- beta-gallium(III) oxide, Co atom occupying a Ga lattice site, Ga site type: 6 × O at mean 2.00 Å, spin polarization 1 μB at q = +1 and 0 μB at q = 0: DD-r2SCAN (remark: the spin is unsure; a lower electronic state was found; the host also self-traps holes; such values missed their lab check) photoluminescence linewidth at 0 K for recombination of a valence-band hole with the defect in charge state 0 0.49 eV
- NH2/NH-terminated β-Si3N4(0001) (6.0 and 6.0 nm⁻², respectively), reaction N-H* + InCl3 → N-InCl2* + HCl (first ligand exchange), computational cell spanning 1.50 nm^2: RPBE//r2SCAN+rVV10 (remark: not checked against measurements) E(pre-reaction complex) − E(surface) − E(gas-phase reactant) -0.98 eV, E(separated products) − E(separated reactants) 0.64 eV, energy of reaction ΔEr at the most favourable site studied (reactants and products both separated) 0.47 eV, reaction energy ΔE from non-interacting reactants to adsorbed products, desorption not included 0.31 eV, energy cost of releasing the product molecule from the surface into the gas phase 0.33 eV
- alpha-quartz silica (space group P3221), Mg atom occupying a Si lattice site paired with a Cu interstitial defect, charge +2, spin 3/2, about C1 symmetry, nucleus: O with 1 Si at 1.68 Å and 1 Mg at 1.95 Å, with the most spin: PBEsol on HSE06 geometries isotropic ¹⁷O HFCC -6.51 MHz, anisotropic ¹⁷O hyperfine coupling constant b (A∥ = a + 2b) -31.0 MHz, ¹⁷O nuclear quadrupole coupling e²Qq/h -9.71 MHz, net spin within the atom's Voronoi cell 0.630 electrons
- monoclinic hafnia (space group P21/c), Ti interstitial defect, defect charge of 0: r²SCAN (remark: such values missed their lab check; the ground state's spin is unsure) initial-state O 1s core-level binding energy shift relative to the pristine crystal for an atom 3.3 Å from the defect center 0.03 eV
- reaction Ru(cymene)(chd)* + O* → Ru(chd)* + cyclo[C(CH(CH3)2)CHCHC(CH3)(O)CHCH]* on Ru(10-15) precovered with 5.9 O per nm², 1.69 nm² cell, chd: 1,3-cyclohexadiene, cymene: p-cymene: rev-vdW-DF2 (remark: this method missed its lab check on clean surfaces' barriers; the layer rearranges into a higher form than its reference, and a lower one may exist; the search may have missed a lower arrangement of the layer; an earlier saddle may be higher; the clean surface's cell may differ in width) TS energy shift, covered minus clean surface, gas-referenced 2.41 eV
- sapphire (aluminum oxide), Ni interstitial defect, charge +3, spin 1/2, about Ci symmetry, nucleus: O with 4 Al at 1.84 to 1.99 Å, 4.63 Å from the atom with the most spin, mean of 2 alike: HSE isotropic ¹⁷O HFCC -1.55 MHz, anisotropic ¹⁷O hyperfine coupling constant b (A∥ = a + 2b) -0.70 MHz, ¹⁷O nuclear quadrupole coupling e²Qq/h 2.38 MHz, EFG asymmetry parameter η 0.54, net spin within the atom's Voronoi cell 0.004 electrons, p contribution to the site's PAW-sphere spin magnetisation 0.003 electrons
- ZnF2(101), reaction Zn* + 2 F* + Sn(acac)2(g) → Zn vacancy + ZnF(acac)(g) + SnF(acac)(g) at a top Zn atom (originally bonded to 5 F), in-plane supercell area: 1.32 nm2: ωB97M-V//r2SCAN+rVV10 (remark: r2SCAN+rVV10 missed its lab check on which materials etch) overall ΔE per removed atom 2.87 eV
- copper dialuminide (CuAl2) (space group I4/mcm), Sb diffusion via vacancies, on the Al sublattice, in a pair with one Al vacancy: optB86b-vdW on r2SCAN geometries (remark: not checked against measurements; an upper bound; activation energies built on it missed their lab check) migration energy along [001] 0.67 eV, upper-bound migration barrier for diffusion in the (110) plane 0.72 eV, Em (3D), upper bound 0.93 eV, maximum saddle-point energy of the dopant-moving jumps, with the lowest dopant–vacancy pair as zero 0.55 eV
- amorphous gallium-zinc oxide (5:1 Ga:Zn), Ga atom (neighbours O at 1.85, 1.85, 1.86 and 1.87 Å; nearest metal Ga at 3.06 Å; 4.67 Å from the defect) at an O vacancy with one H 2.3 Å away (charge 0; as H on metal; the missing O was bonded to 3 Ga; the metals nearest to the vacant site are Ga at 1.8 Å, Ga at 2.0 Å, Ga at 2.2 Å, Ga at 3.1 Å and Zn at 3.4 Å): HSE06 on r2SCAN geometries (remark: not checked against measurements; a learned potential made the glass; this method's Ga and In couplings were 30 to 70% too small in two measured radicals; the isotropic part lacks core polarization; this form is never the stable one in HSE06) isotropic component of the ⁶⁹Ga hyperfine coupling tensor 49.3 MHz, ⁶⁹Ga principal hyperfine coupling (smallest in magnitude) 46.9 MHz, intermediate-magnitude principal value of the ⁶⁹Ga hyperfine tensor 47.4 MHz, gallium-69 principal hyperfine parameter A of largest magnitude 53.5 MHz
- dissociation of adsorbed HI into H* and I* on Mo(321) at an I precoverage of 6.3 nm⁻², periodic surface cell of 1.11 square nanometres: harmonic transition-state theory on RPBE//rev-vdW-DF2 (remark: any barrier to entering the layer is left out) log10 of the reactive uptake coefficient at 300 °C, excluding site blocking by the layer -4.9
- zinc blende Si0.5Ge0.5, B atom occupying a Ge lattice site paired with a Ge vacancy defect, ordered alloy, total magnetic moment 0 μB for q = -1 and 1 μB for q = -2, metastable configuration for q = -1: HISS (remark: the same atoms are lower as another defect; the spin is unsure; the pair isn't bound at some charges; such values missed their lab check) lattice relaxation energy in charge state -1, starting from the relaxed structure of charge state -2 0.23 eV, S (q = -1, from the q = -2 geometry) 9.2, effective phonon frequency ħΩ for charge state -1 in the -1/-2 configuration coordinate diagram 25 meV, lattice relaxation energy in charge state -2, starting from the relaxed structure of charge state -1 0.19 eV, S (q = -2, from the q = -1 geometry) 7.4, effective phonon frequency ħΩ for charge state -2 in the -1/-2 configuration coordinate diagram 25 meV
- zinc cluster (n = 4) on a bare TaN(100) substrate in the distorted cubic phase, unreacted adsorbed state: GGA-PBEsol (remark: the same calculation in r2SCAN+rVV10 missed its lab check; a soft, vacancy-free slab, unlike the real crystal) energy of the heaped or upright form relative to the flat-lying form 0.49 eV